First-principles data

crystal  space group  case  method  remark  surface formation energy [J/m2]
Ba4Sb2Te(102) surface  Pnma, No. 62  -  r2SCAN+rVV10  -  0.55
Fe4MnSi3(011) surface  Amm2, No. 38  -  DFT-r2SCAN  -  2.06
Sn12ScCd2Ag3Te18(001) surface  P2/m, No. 10  -  DFT-r2SCAN  -  0.28
BaK2SiTe4(110) surface  I-42m, No. 121  -  r2SCAN+rVV10  -  0.33
Al4NiBeO8(11-20) surface  R-3m, No. 166  -  r2SCAN+U  -  1.75
TaNi4Be  I4/mmm  (116) surface, no spin  DFT-r2SCAN  -  2.45
HgSb2O6(0001) surface  P-31m, No. 162  -  r2SCAN+rVV10  -  0.74
Hf2Ba5S11(001) surface  P1, No. 1  -  r2SCAN+rVV10  -  0.30
NaZr2S3  P-3m1  (0001) surface  DFT-r2SCAN  -  0.57
Bi6PdRh(010) surface  Pmmn, No. 59  -  DFT-r2SCAN  -  0.55
AlBe3CuO5(11-20) surface  R3m, No. 160  -  DFT-r2SCAN  -  1.47
Ni2TaTe3(10-1) surface  P21/m, No. 11  without spin polarization  r2SCAN+rVV10  -  0.19
InMg2AgS4(100) surface  Cm, No. 8  -  DFT-r2SCAN  may be polar  0.58
K3InAs2  Ibam  (411) surface  r2SCAN+rVV10  perhaps lowered by a distortion  0.37
Al2SrC2(001) surface  I4/mmm, No. 139  -  DFT-r2SCAN  may be polar  1.91
NbTiN2(10-14) surface  R-3m, No. 166  -  DFT-PBEsol  -  1.40
Ni16Ta6Ge7(111) surface  Fm-3m, No. 225  without spin polarization  DFT-r2SCAN  -  2.12
LiCuAl  P3m1  (0001) surface  DFT-r2SCAN  -  0.80
(C3AsN3F8)3(C3AsN3IF7)  P1  (-111) surface  r2SCAN+rVV10  -  0.14
CrB-type MoB(010) surface  -  -  DFT-r2SCAN  -  2.80
Ni2Co(10-10) surface  P63/mmc, No. 194  -  DFT-r2SCAN  -  2.32
Pt6Ir2WNb3(103) surface  Pmm2, No. 25  -  DFT-r2SCAN  -  2.39
KTi2Ta4Bi2  I4/mmm  (001) surface  DFT-r2SCAN  -  0.24
CdCa2O3(103) surface  Fddd, No. 70  -  DFT-r2SCAN  -  0.77
MnSi2(001) surface  Fddd, No. 70  -  DFT-r2SCAN  -  0.88
FeGaO3  R-3  (10-14) surface  DFT-r2SCAN  -  1.41
CoN(101) surface  P42/mnm, No. 136  -  DFT-r2SCAN  -  1.32
AgCuNb(11-20) surface  P-6m2, No. 187  -  DFT-r2SCAN  -  1.96
Cu2Zr2Mg(211) surface  P4/mbm, No. 127  -  DFT-r2SCAN  -  1.67
orthorhombic perovskite SnCdO3(112) surface  -  -  DFT-r2SCAN  -  1.37
Ga2YLaCa2O8(010) surface  Pmc21, No. 26  -  DFT-r2SCAN  -  1.06
Mg3Sc(331) surface  I-43m, No. 217  -  DFT-r2SCAN  -  0.93